Computed values

Crystal, Symmetry, System, Method, Remark, Result
Zr4Al3, "P6/mmm, No. 191", interstitial nitrogen atom, RPBE, not checked against measurements, "formation energy relative to the most stable N site in the extreme Zr-rich limit, where a native defect has zero formation energy 0.00 eV; formation energy relative to the most stable N site in the extreme Al-rich limit, where a native defect has zero formation energy 0.00 eV; ΔE_f relative to the most stable N site (midpoint chemical potentials) 0.00 eV"
amorphous 2:2:1 indium-gallium-zinc oxide, -, "Ga atom (neighbours O at 1.84, 1.92, 1.95, 2.02 and 2.17 Å; nearest metal Zn at 3.08 Å; 2.49 Å from the defect) at interstitial H (charge +1; as a hydroxyl; nearest metals Ga at 2.5 Å, Zn at 2.6 Å, In at 2.8 Å, In at 2.8 Å and In at 3.0 Å)", HSE06 ΔSCF on r²SCAN geometries, "not checked against measurements; a learned potential made the glass; without the cell's charged background, about 0.2 eV higher per unit of positive charge", Ga 2p core-level shift (CLS) from the mean Ga binding energy in the pristine film 0.45 eV
gas-phase dissociative electron attachment e⁻ + ZnMe2(PMe3) → ZnMe(PMe3) + CH3⁻, -, -, B2GP-PLYP-D3(BJ)//ωB97X-D3(BJ), not checked against measurements, 0 K thermochemical threshold energy 3.12 eV
KAu3Sn3, "Pmmn, No. 59", "r2SCAN structure, axes a < b < c", r²SCAN + spin-orbit coupling, -, "specific Sharvin conductance, (111) plane 0.362 ×10¹⁵ S/m²"
"t-phase (P42/nmc) HfO2 containing 6.25 at.% Al on a cation basis and compensating V_O on 1.56% of the O sites, with Al successively filling adjacent cation planes parallel to (001) of the polar phase", -, "stress-free, Hf30Al2O63 cell", HSE, "not checked against measurements; the tetragonal cell is distorted, and is tetragonal only on average", shortest axis of the pseudocubic unit cell 5.054 Å; intermediate pseudocubic lattice parameter 5.077 Å; longest pseudocubic lattice parameter 5.169 Å
elemental silicon, -, "interstitial tungsten atom, charge +1, spin 1/2, about C3v symmetry", PBEsol on HSE06 geometries, sensitive to the k-mesh, total spin-up minus spin-down population of the Si atoms 0.88 electrons; total spin-up minus spin-down population of the W atoms 0.12 electrons
aqueous cleavage of the Si-O bond of Si(OH)3-OSO2OH (a cluster model of SiO2 in sulfuric acid) by water (helped by H3PO4), -, "3 further explicit waters, etchant at 1 mol/L, associative path", PBE0-D3(BJ)/SMD//B3LYP-D4, this method missed its lab check, "G_rel of the reactant complex (RC) at 25 °C, with the infinitely separated reactants set to zero -41.0 kJ/mol; activation free energy from the separated reactants to the first transition state (Si–O bond formation) at 25 °C 5.1 kJ/mol; G(adduct intermediate) − G(separated reactants) at 25 °C -13.3 kJ/mol; G_rel of transition state 2 (H transfer and Si–O bond rupture, 25 °C, zero at the isolated reactants) -12.4 kJ/mol; ΔG_PC relative to isolated reactants (T = 25 °C) -47.0 kJ/mol"
the gas-phase dissociative electron attachment e⁻ + SiMe3Cl → SiMe3⁻ + Cl, -, -, ωB97M-V//ωB97X-D3(BJ), not checked against measurements, 0 K thermochemical threshold energy 4.23 eV
bcc Mo(100) surface with randomly deposited Cl at a coverage of 3.8 atoms/nm² after annealing, -, "mean of 2 samples, 159 Å² surface cell", LAK + Boltzmann transport, the same calculation in r2SCAN missed its lab check; the bare face reconstructs in this cell, "non-specularity 1 − p of electron scattering (0 if specular) 0.747; Δρ·d per surface, thick-film limit 10.05 μΩ cm nm"
hydroxylated (0001) surface of wurtzite ZnO with 5.6 bridging OH groups per nm², -, "surface Zn atom (bonded to 3 O, and to Cl of the adsorbate; 1.4 Å below the adsorbate-free surface's top heavy atom) beside intact adsorbed MoO2Cl2, coverage 0.92 per nm²", r²SCAN on r²SCAN+rVV10 geometries, "the slab has an unscreened polarization field; partly dissociated, with a bond stretched by over 18%; a bond of the surface opens", "net Bader charge of the zinc atom in the ground state 1.24 e; QTAIM charge of Zn in the presence of the core hole, including the hole's charge 1.82 e"
reaction SiN(CH3)2* → N(CH3)2* + Si* on Si-terminated PtSi(011) (axes b < a < c), -, -, r²SCAN+rVV10//rev-vdW-DF2, not checked against measurements, reaction energy for separately adsorbed reactants and products -0.21 eV
clean tungsten (110) surface, -, "reaction Hf(MeCp)2Me(OMe) → C14H19HfO* + H* (by C-H scission; Hf(MeCp)2Me(OMe) = methoxo(methyl)bis(methylcyclopentadienyl)hafnium), 1.13 nm² cell, gas at 10 Pa", transition-state theory on r²SCAN+rVV10, this method missed its lab check on sticking probabilities; crowded by its periodic images; the adsorbed molecule has a nearly broken bond; with estimated vibrations, "base-10 logarithm of the per-site net rate in s⁻¹ at 150 °C, assuming no competing reactions 4.1; base-10 logarithm of the per-site net rate in s⁻¹ at 250 °C, assuming no competing reactions 4.1; base-10 logarithm of the per-site net rate in s⁻¹ at 350 °C, assuming no competing reactions 4.0; base-10 logarithm of the per-site net rate in s⁻¹ at 450 °C, assuming no competing reactions 4.0"
the gas-phase dissociative ionization e⁻ + FeOF → FeF + O⁺ + 2 e⁻, -, -, B2GP-PLYP-D3(BJ)//ωB97X-D3(BJ), not checked against measurements; a ground state's spin is unsure, 0 K thermochemical threshold energy 18.06 eV
initially clean rutile TiO2(110) with 2.6 O atoms per nm² each replaced by 2 F atoms, -, 1.15 nm² cell, RPBE//r²SCAN+rVV10, sensitive to the slab's thickness, "E_vac(modified) − E_vac(unmodified), each relative to the potential deep in the slab 0.89 eV"
Bi at the coincidence interface of Cu(111) with O-terminated α-Al2O3(0001), -, "one solute atom per 0.72 nm², matched at 13:4 surface cells, rotated by 13.9°, Al2O3 strained by -4.2% and -4.2%", RPBE, "not checked against measurements; an idealized interface, with no sites tried inside the Al2O3; the host has moments that may be an artifact", energy change on moving the solute from a substitutional site in bulk Cu to the most stable segregation site -2.10 eV
amorphous HfO2 with 6.7×10¹⁴ OH/cm², -, "reaction [C2H3O2]* + HfCp2Me2 → Me* + [C2H3O2]Hf(C5H5)2Me* (HfCp2Me2 = bis(cyclopentadienyl)dimethylhafnium) at a full inhibitor layer of acetic acid (bound by AcOH + OH* → C2H3O2* + H2O; 6.7 per nm²), 1.19 nm² cell", rev-vdW-DF2//r²SCAN+rVV10, not checked against measurements; one patch of a glass that a learned potential made, "ΔE, separated reactants → adsorbed products 1.05 eV"
amorphous In-Ga-Zn oxide (In:Ga:Zn = 4:1:1), -, "Ga atom (bonded to 4 O; 3.78 Å from the defect) at interstitial H (charge -1; as H on metal; nearest metals Zn at 1.7 Å, Ga at 1.7 Å, Zn at 2.3 Å, Zn at 2.7 Å and Ga at 3.1 Å)", LAK on r²SCAN geometries, such values missed their lab check; a learned potential made the glass; usually not the lowest form at this charge, ⁷¹Ga quadrupolar coupling constant C_Q 18.9 MHz
wurtzite Al0.67Sc0.33N with Ga on 8.33% of the cation sites, -, "stress-free, one quasi-random Al28Sc16Ga4N48 cell, uniform polarization reversal through the layered hexagonal structure", r²SCAN, not checked against measurements, "ferroelectric switching barrier 107.6 meV per formula unit; energy of the switched state referenced to the as-built state, dopants staying on the same sites 2.0 meV per formula unit"
amorphous 1:1:4 indium-gallium-zinc oxide, -, "Ga atom (bonded to 4 O at 1.82 to 1.87 Å) (the 2nd highest in coupling of 3 such), defect-free, quenched sample 2", LAK on r²SCAN geometries, such values missed their lab check; a learned potential made the glass, ⁷¹Ga quadrupolar coupling constant C_Q 16.1 MHz
InGaZnO4 in the amorphous phase, -, "O atom (bonded to 2 In, 1 Ga and 1 Zn; 3.23 Å from the defect) at an O vacancy holding two H (charge 0; as two H on metals; the missing O was bonded to 1 Ga and 2 Zn; nearest metals Zn at 1.5 Å, Zn at 2.7 Å, Zn at 2.8 Å, Zn at 3.5 Å and Ga at 3.5 Å)", r²SCAN, such values missed their lab check; a learned potential made the glass; the structure isn't a minimum in HSE06; includes a lasting rearrangement of the glass, C_Q(¹⁷O) -1.59 MHz; quadrupole asymmetry parameter η 0.77
gaseous Ru(acac)(cod), -, "name: (acetylacetonato)(1,5-cyclooctadiene)ruthenium", ωB97X-D3(BJ), -, "charge on the Ru atom from Hirshfeld population analysis (HPA) 0.45 e; Hirshfeld partial charge on the acetylacetonate (acac) group -0.26 e; Hirshfeld charge on the 1,5-cyclooctadiene ligand -0.19 e; spin population (Hirshfeld) of the ruthenium atom 0.96; Hirshfeld spin population on the acetylacetonato ligand 0.02; Hirshfeld spin population on the 1,5-cyclooctadiene ligand 0.02"
adsorbate-free Co(0001), -, "Cl atom (in Cl4Mo; bonded to Mo, and to 2 Co of the surface) of reacted MoCl5 (split into Cl4Mo (on Co) and Cl (on Co)), coverage 1.19 per nm²", PBEsol ΔSCF on r²SCAN+rVV10 geometries, "its lab check passed, but had no case like this; other products may be lower", Cl 2p3/2 core-electron binding energy (CEBE) from E_F on a scale anchored to one measured line 198.79 eV
"Cr–La pair (neutral atoms, isolated)", -, "lowest electronic state found, spin-unrestricted", scalar-relativistic r²SCAN, -, ⟨S²⟩(R = 0.3 Å) 0.75; ⟨S²⟩(R = 0.35 Å) 0.75; ⟨S²⟩(R = 0.4 Å) 1.76; ⟨S²⟩(R = 0.45 Å) 0.75; ⟨S²⟩(R = 0.5 Å) 0.77; ⟨S²⟩(R = 0.6 Å) 0.76
"lanthanum-doped Hf0.5Zr0.5O2, antipolar orthorhombic phase (Pbca), 6.25% of cation sites doped, 1.56% of oxygen sites vacant as compensation", -, "clamped to the polar phase's (111) plane at +2% biaxial strain, in its own lowest orientation, one quasi-random Hf15Zr15La2O63 cell", r²SCAN+rVV10, -, average AIM (Bader) charge of La 2.15 e; average AIM (Bader) charge of Hf 2.73 e; average AIM (Bader) charge of Zr 2.68 e; average AIM (Bader) charge of O -1.36 e